When HfNi$_{2}$W (Pmmm, No. 47) is calculated with GGA-PBE, the energy of formation is -0.07 eV/atom.